Simulation summary

r²SCAN+rVV10 gives a free-standing (001) film of 6 cation layers cut from tetragonal (P42/nmc) ZrO2 (indexed on a 3.6 × 3.6 × 5.2 Å cell, with 1 × (O replaced by NH) on each face per 26 Å² cell) (remark: not checked against measurements) an effective coordination number in cation layer 1 (counted from the surface, mean of both faces) of 4.8, an effective coordination number in cation layer 2 (counted from the surface, mean of both faces) of 6.0 and an effective coordination number in cation layer 3 (counted from the surface, mean of both faces) of 6.3.